loss of O⁺ from gas-phase OsO2F⁺ leaving neutral OsOF by ωB97M-V//ωB97X-D3(BJ) (remark: not checked against measurements) -> energy of dissociation at 0 K 9.26 eV
Mo(110)-(2×1)-O (θ = 1/2, 3-fold hollow sites), C atom (bonded to 2 H and C, and to 2 Mo of the surface) of intact adsorbed C2H4, surface coverage 0.89 nm⁻² by r2SCAN+rVV10 (remark: a bond of the surface opens) -> minimum C–H bond length 1.09 Å, C-H bond length (max) 1.10 Å, d_C-C 1.50 Å, shortest C–Mo_surf bond distance 2.20 Å, d_max(C–Mo_surf) 2.47 Å, perpendicular height above the outermost heavy atom of the adsorbate-free substrate 0.9 Å
gas-phase dissociative ionization e⁻ + Al(allyl)3 → Al(allyl)2⁺ + allyl + 2 e⁻ by ωB97M-V//ωB97X-D3(BJ) (remark: not checked against measurements) -> Eth (thermochemical, 0 K) 8.51 eV
the third transition state in the aqueous cleavage of the Sc-O bond of Sc(OH)F(H2O)-OSc(OH)2(H2O) (a cluster model of Sc2O3) by HF2⁻, 3 further explicit waters, etchant at 1 mol/L, a path on which the metal first binds the new group; at this point: Sc-O breaks by ωB97M-V/SMD//B3LYP-D4 -> Wiberg bond index of the Sc–O bond to the leaving group 0.06, intrinsic atomic orbital (IAO) charge on the Sc center 1.44 e, leaving O atom charge (IAO) -0.90 e
low-cristobalite SiO2(101) (single-silanol coverage: 4.9 nm⁻²), band of the O-H stretch of OH bonded to Si (3 modes per cell) at the reacting site before the step O-H* + MoOCl4 → O-MoOCl3* + HCl, cell area 1.6 nm² by DFT-PBEsol -> average length of the bonds undergoing the stretching vibration 0.979 Å
pristine α-Al2O3(0001), surface Al atom (bonded to 3 O, and to C of the adsorbate; 0.5 Å above the adsorbate-free surface's top heavy atom; one of 2 alike) beside reacted GaMe3 (split into CH3Ga (on O) and 2 × CH3 (on Al)), surface coverage 0.73 nm⁻² by r2SCAN+rVV10 (remark: other products may be lower) -> minimum Al–O bond length 1.73 Å, Al-O bond length (max) 1.87 Å, d(Al–C_ads) 1.96 Å
Cu (space group Fm-3m), Ag-Cl complex formed by replacing two Cu atoms with one Ag and one Cl, 108-site cell, d_pair = 4.34 Å, site-to-site distance 4.37 Å, 2 host neighbors in common by RPBE on rescaled r2SCAN geometries (remark: the same calculation in r2SCAN missed its lab check on indium's pairs in Cu and Ag) -> Eb (positive if bound) 0.009 eV
InMe3 adsorbed on bare monoclinic HfO2(-111), coverage 0.76 per nm², intact by ωB97M-V//r2SCAN+rVV10 (remark: not checked against measurements) -> electronic adsorption energy ΔE_ads, exothermic negative -1.61 eV
gas-phase dissociative electron attachment e⁻ + GeMeI → GeMe⁻ + I by CCSD(T)//ωB97X-D3(BJ) (remark: not checked against measurements) -> Eth (thermochemical, 0 K) 2.00 eV
amorphous InGaZnO4 cooled from the melt at 3 K/ps, O atom (bonded to 2 In, 1 Ga and 1 Zn at 1.90 to 2.19 Å), melt-quench model no. 3, without defects by HSE06 on r2SCAN geometries (remark: such values missed their lab check; a learned potential made the glass; the sign means little, as η is near 1) -> electric quadrupole coupling constant C_Q of the O-17 nucleus -2.26 MHz
hydrogen-terminated 4H-SiC(0001) with one Si-H bond per top-layer Si atom, etch step (*C)3SiH + HCl(g) → (*C)3SiCl + H2(g) (HCl replacing H), 0.98 nm² surface cell by r2SCAN+rVV10 (remark: on the hexagonally stacked one of this polytype's two terraces) -> top of the slab's occupied states relative to vacuum at the end of the step, with any evolved gas removed -6.28 eV, E_LUMO − E_vac of the slab (after the step, any gaseous product desorbed) -3.45 eV, outward surface dipole change per cell from before to after the step, with any gas-phase product removed -0.08 e Å
surface reaction HI* + O* → OH* + I* on the Si-terminated TaSi2(10-12) surface by RPBE//rev-vdW-DF2 (remark: not checked against measurements; the surface itself rearranges) -> reaction energy E_rxn, non-interacting separate adsorbates -0.70 eV
hydroxylated monoclinic ZrO2(-111), with 4.5 bridging OH per nm², tricarbonyl(trimethylenemethane)ruthenium adsorbed on a full inhibitor layer of butylphosphonic acid (bound by BuPO3H2 + OH* → PC4H10O3* + H2O; 4.5 per nm²), less one molecule per cell,, 1.33 nm² cell by transition-state theory on optB88-vdW//r2SCAN+rVV10 (remark: not checked against measurements; the reference layer relaxed to a lower form; with estimated vibrations) -> Arrhenius parameter Ea of molecular desorption at 250 °C 0.66 eV, log10(k_des/s⁻¹) for molecular desorption at 150 °C 9.7, log10(k_des/s⁻¹) for molecular desorption at 250 °C 11.2, log10(k_des/s⁻¹) for molecular desorption at 350 °C 12.2
Al(CH3)3Cl(ads) → Al(CH3)3(ads) + Cl(ads) on Al-terminated Al3Ta(110) by rev-vdW-DF2 (remark: this method puts whole depositions too far uphill) -> reaction energy E_rxn, non-interacting separate adsorbates -0.39 eV
a shorted capacitor of wurtzite Al0.67Sc0.33N (0001) between Mo(110) electrodes, 8 cation planes thick, ordered alloy with zigzag chains of the rarer cation, bcc Mo strained to fit the film, abrupt single-domain model, with 1 N added for each outermost cation at its top interface, polarized toward the top interface by r2SCAN+rVV10 (remark: not checked against measurements) -> top-contact Schottky barrier for electrons minus that of the stoichiometric contact 0.63 eV
diamond cubic Si, substitutional B dopant paired with a substitutional Pt dopant (BSi–PtSi), charge 0, spin 1/2, about C3v symmetry, nucleus: Si with 1 B at 2.07 Å and 3 Si at 2.38 to 2.40 Å, 2.07 Å from the atom with the most spin, mean of 3 alike by PBEsol on HSE06 geometries -> integrated spin magnetization in the atom's Voronoi volume 0.017 electrons
the gas-phase reaction Rh(MeCp)(chd) → Rh(chd) + MeCp, chd: 1,3-cyclohexadiene by a collision-limit estimate on PBE0-D3(BJ) (remark: not checked against measurements; a structure keeps a stray imaginary mode) -> upper bound on log10(k∞/s⁻¹) at 200 °C -26.3, upper bound on log10(k∞/s⁻¹) at 300 °C -18.0, upper bound on log10(k∞/s⁻¹) at 400 °C -12.2
reaction NH3* + O* → NH2* + OH* on Ni/Si-terminated NiSi(010) (axes b < a < c) by rev-vdW-DF2 (remark: not checked against measurements) -> reaction energy E_rxn, non-interacting separate adsorbates 0.18 eV
C2H5(a) → CH3(a) + CH2(a), HfN(100), Hf/N termination by rev-vdW-DF2 (remark: not checked against measurements; the program warned about an electronic state) -> reaction energy E_rxn, non-interacting separate adsorbates 0.42 eV
θ-TaN (space group P-6m2), Hf on Ta's site by DFT-PBEsol (remark: not checked against measurements) -> lowest principal elastic dipole moment (positive sign: defect expands the lattice) 4.4 eV, intermediate eigenvalue of the elastic dipole tensor (positive for lattice expansion) 5.0 eV, largest principal value of the elastic dipole tensor (positive for lattice expansion) 5.0 eV
bare NiAl(110), Si atom (bonded to H and N, and to 2 Ni of the surface) of intact adsorbed SiH3(NEt2), coverage 1.08 per nm² by RPBE ΔSCF on r2SCAN+rVV10 geometries (remark: not checked against measurements) -> core-level Si 2p3/2 binding-energy shift (relative to Si bonded to 3 H and N in gaseous SiH3(NEt2), after adding the adsorbate-free surface's work function) -1.20 eV
the gas-phase dissociative electron attachment e⁻ + HfOF → HfF + O⁻ by PBE0-D3(BJ)//ωB97X-D3(BJ) (remark: not checked against measurements) -> Eth (thermochemical, 0 K) 5.93 eV
exchange reaction SiF4(g) + Al(CH3)3(g) → SiF3CH3(g) + Al(CH3)2F(g) by ωB97X-D3(BJ) -> activation entropy ΔS‡ at 298 K and 1 bar for the singlet pathway from isolated reactants -169.9 J/(mol K), zero-point energy correction to the activation enthalpy from separated reactants (singlet pathway) 7.6 kJ mol⁻¹
gas-phase EI fragmentation ZnCl(OCH2CF3) + e⁻ → [OCH2CF3]⁺ (rearrangement ion) + ZnCl + 2e⁻ by B2GP-PLYP-D3(BJ)//ωB97X-D3(BJ) (remark: not checked against measurements) -> Eth (thermochemical, 0 K) 11.55 eV